Calculated properties

α-cristobalite SiO2(101) with 4.9 single silanols per nm², C atom (in C10H18HfNO; bonded to H, O and 2 C) of the adsorbed product of the step O-Hf(C5H5)(NMe2)2* + iPrOH → O-Hf(C5H5)(NMe2)(OiPr)* + HNMe2 (earlier: HfCp(NMe2)3 binds at O-H and loses NMe2 as HNMe2), coverage 0.61 per nm²; HSE06 ΔSCF on r2SCAN+rVV10 geometries (remark: its lab check passed, but had no case like this; the product may have lower forms); core-level C 1s binding energy (from the vacuum level of the adsorbate-free surface, calibrated to one measured line) 291.94 eV